Computed values

unpassivated InP(110) surface, etch step *InF + F2(g) → *InF-F + F (on 1 P) (F2 splitting its F-F bond; once the site has reacted with 1 F2), 1.47 nm² surface cell / r²SCAN+rVV10 / length of the In–F bond formed in the reaction, in the product geometry: 2.28 Å